## BN [#42], isolated sheet, 1L nanosheet
rev-vdW-DF2 results
cleaving energy: 0.33 J/m²

## MoReS4, isolated sheet, +1.6% in-plane biaxial strain
PBE results
WF: 4.39 eV

## BaFe2TiO6 [#146]
PBE results
highest spin magnetic moment among all atomic sites: 3.700 μB

## Ti2HfCN2 [#156]
PW91 results
electronic DOS in a window of about ±0.4 eV centered on the Fermi energy: 0.345 states/eV per atom

## Ti2N2ClBr [#25], isolated sheet, 2 monolayers
PBE+D3(BJ) results
remark: doubtful
E_vac − E_CBM: 5.54 eV

## MnFePtGa [#216], (110) surface, 6.3 Å thick layer
PBE results
electronic DOS in a window of about ±0.2 eV centered on the Fermi energy: 1.099 states/eV per atom
spin polarisation near the Fermi level: -50.11 %
highest spin magnetic moment among all atomic sites: 3.529 μB

## monoclinic NaOH [#11], Cl on the O site, 1 in every 8 substituted
PBEsol results
remark: doubtful: the cell's symmetry or starting geometry may have kept it from a lower structure
a: 3.452 Å
lattice parameter b: 3.391 Å
c-axis lattice parameter: 7.087 Å
d_avg (doped site to nearest atom): 1.417 Å
volumetric strain based on volume per atom: 28.18 %

## SnPtSe4 [P2/m], sheet, 2 layers
LDA results
ionisation energy: 5.69 eV

## α-TiCl3 [#148], isolated sheet, 2 monolayers
HSE06 results
remark: doubtful: this k-mesh is coarse for a metal
ionisation energy: 6.88 eV

## MnSe [#166], Te on the Se site, 1 in every 14 substituted
PBEsol results
total magnetic moment per cell: 0.000 μB
highest spin magnetic moment among all atomic sites: 3.974 μB

## Pb3SeTe2 [#164], (11-20) surface, 4.6 Å thick layer
PBE results
surface energy γ: 0.17 J/m²

## TaWN2 [#187], O on the N site, 12.5% O substitution
LAK results
electronic DOS in a window of about ±0.4 eV centered on the Fermi energy: 0.341 states/eV per atom

## GeSb2Se2Te2 [#160], isolated sheet, 2 monolayers
rev-vdW-DF2 results
remark: doubtful
ionisation energy: 4.79 eV

## GaAl2Sb3 [#156], (11-20) surface, 4.4 Å thick layer
PBE0@PBE results
E_vac − E_CBM: 3.15 eV

## δ-Ni2Al3, (0001) surface, 9.8 Å thick layer
PBE results
electronic DOS in a window of about ±0.2 eV centered on the Fermi energy: 0.269 states/eV per atom

## PdPtS2 [I4122]
PBEsol results
mean atomic volume: 18.3 Å³/atom

## ZrPtS2Se2 [#156], vanadium on the Zr site, 1 in every 4 substituted
rev-vdW-DF2 results
a: 3.642 Å
c-axis lattice parameter: 11.00 Å
average nearest-neighbor distance at the 6-coordinate dopant site: 2.504 Å
volumetric strain based on volume per atom: -3.218 %

## AlGaPAs [#26], (010) surface, 13.6 Å thick layer
PBEsol results
E_vac − E_CBM: 4.21 eV

## Ta2WN3 [P-62m], (10-10) surface, 8.9 Å film
PBE results
electronic DOS in a window of about ±0.2 eV centered on the Fermi energy: 0.442 states/eV per atom

## Mn2NiAu [P4/mmm], (110) surface, 6.3 Å film
LDA results
net magnetization: 2.07 μB/atom

## C11b Cr2Al
PBEsol results
mean atomic volume: 12.2 Å³/atom

## GeSi5N8 [Pm], neutral Si vacancy (site 4 of 5), 28-atom cell
optB88-vdW results
total magnetic moment per cell: 3.982 μB
highest spin magnetic moment among all atomic sites: 0.619 μB

## chalcopyrite AgInSe2 [I-42d], (110) surface, 8.8 Å film
PBE+D3(BJ) results
ionisation energy: 5.62 eV

## ordered Ti0.5Zr0.5S2 [#164]
r²SCAN+D3(BJ) results
a: 3.548 Å
c-axis lattice parameter: 22.99 Å